Calculated properties

When a sheet of TiSnSSe3 (+3% uniaxial strain along a shortest lattice vector, other dimensions held) is calculated with r²SCAN, the density of electronic states g(E) within roughly 0.2 eV on either side of the Fermi level is 0.179 states/eV per atom, the E<sub>strained</sub> − E<sub>unstrained</sub> is 5.826 meV atom⁻¹ and the in-plane uniaxial stress (+ tensile, − compressive) is 1.633 N/m.
We ran r²SCAN on Ba2FeSn2O7 (space group P-421m) and found that its maximum local spin moment is 3.730 μ_B.
We ran SevenNet-0 (machine-learned potential) on Sn<sub>2</sub>LaNaO<sub>6</sub> (space group Imm2) and found that its Voigt–Reuss–Hill shear modulus is 53.54 GPa, its Young's modulus (Voigt–Reuss–Hill average) is 141.8 GPa, its polycrystalline Poisson's ratio ν (Hill average) is 0.324, its longitudinal wave speed c<sub>L</sub> in a polycrystal is 5.767 km/s, its polycrystalline transverse sound velocity is 2.944 km/s and its θ<sub>D</sub> from the mean sound velocity is 414.3 K.
We ran SevenNet-0 (machine-learned potential) on V<sub>3</sub>Ga<sub>3</sub>As<sub>8</sub> (space group P-6) and found that its volume is 25.1 Å³/atom.
When Cd<sub>2</sub>SeTe (space group P3m1) (-1% biaxial strain in the (11-20) plane) is calculated with LDA, the ε<sub>zz</sub> (z normal to the (11-20) plane) is 1.141 %.
When Cu<sub>7</sub>Ni (space group C2/m) (-1.2% biaxial strain in the (001) plane) is calculated with EAM (force field), the E<sub>strained</sub> − E<sub>unstrained</sub> is 3.132 meV atom⁻¹ and the ⟨σ<sub>∥</sub>⟩ (tension positive) is -3.687 GPa.
We ran PBEsol on bcc In (+1% uniaxial strain along [111]) and found that its density of electronic states g(E) within roughly 0.2 eV on either side of the Fermi level is 0.451 states/eV per atom, its mean magnitude of the group velocity on the Fermi surface is 15.29 10⁵ m/s, its E<sub>strained</sub> − E<sub>unstrained</sub> is 0.366 meV atom⁻¹ and its uniaxial stress σ (positive in tension) is 0.361 GPa.
When an isolated sheet of AsP (-1.5% biaxial strain in its plane) is calculated with PBE+D3, the ionization energy is 4.31 eV.
We ran B3LYP on SnGeSi2O8 (space group Pm) (at 7.5 GPa) and found that its calculated E<sub>g</sub> is 4.54 eV.
We ran PBEsol on Sn<sub>7</sub>Si<sub>5</sub> (space group P3m1) (+2.4% uniaxial strain along [11-20]) and found that its a is 4.238 angstrom, its unit-cell parameter c is 21.39 angstrom, its D<sub>calc</sub> is 4.765 g/cc, its average nearest-neighbour interatomic distance is 2.590 angstrom, its shortest bond length from Sn to its first coordination sphere is 2.601 angstrom and its longest Sn bond length in the first coordination shell is 2.789 angstrom.
We ran r²SCAN on Al<sub>2</sub>CoB<sub>6</sub> (space group R-3m) and found that its total magnetic moment per atom is 0.25 μ_B/atom.
When Ti<sub>3</sub>ZrO<sub>8</sub> (space group P2/m) (-3% biaxial strain in the (010) plane, other dimensions held) is calculated with r²SCAN, the static dielectric constant κ is 153.8.
When VTaO<sub>5</sub> (space group P2<sub>1</sub>/m) (+1.5% biaxial strain in the (010) plane) is calculated with r²SCAN, the directionally averaged hole effective mass (harmonic mean) is 2.564 mₑ, the E<sub>strained</sub> − E<sub>unstrained</sub> is 4.360 meV atom⁻¹ and the ⟨σ<sub>∥</sub>⟩ (tension positive) is 3.700 GPa.
We ran PBEsol on AgYSTe (space group Pmm2) (-2% biaxial strain in the (001) plane) and found that its calculated E<sub>g</sub> is 0.24 eV.
We ran PBE on SrPbTi2O6 (space group I4mm) and found that its volume is 12.9 Å³/atom.
We ran SevenNet-0 (machine-learned potential) on SnPbO<sub>3</sub> (space group Amm2) and found that its lowest optical phonon frequency at Γ (imaginary shown as negative) is -53.89 1/cm.
When matlockite-type BaFBr (space group P4/nmm) is calculated with PBE, the static dielectric constant κ is 10.2.
We ran rev-vdW-DF2 on In<sub>2</sub>Hg<sub>3</sub>S<sub>6</sub> (space group P3m1) and found that its formation energy is -0.35 eV per atom.
We ran r²SCAN on Al2PAs (space group Pm) (+1.6% uniaxial strain along [010]) and found that its calculated E<sub>g</sub>^dir is 1.655 eV.
When Zn<sub>3</sub>CdO<sub>4</sub> (space group P3m1) is calculated with PBEsol, the volume is 12.8 Å³/atom.
When In<sub>3</sub>AsSb<sub>2</sub> (space group Imm2) (+0.75% uniaxial strain along [100]) is calculated with PBE (remark: without LO-TO splitting), the top zone-centre optical mode is 194 1/cm.
When Ge<sub>11</sub>Si (space group P3m1) is calculated with HSE06 (remark: doubtful: the step to a band edge, which was taken from another method's bands, may not hold here), the calculated E<sub>g</sub>^dir is 0.190 eV.
When RuNb<sub>3</sub>CN<sub>2</sub> (space group I4mm) (at 4 GPa) is calculated with r²SCAN, the density of electronic states g(E) within roughly 0.2 eV on either side of the Fermi level is 0.522 states/eV per atom.
When AgLi<sub>5</sub>Cl<sub>6</sub> (space group P-3m1) (-4.5% uniaxial strain along [1-100]) is calculated with HSE06@PBE, the calculated E<sub>g</sub>^dir is 4.991 eV.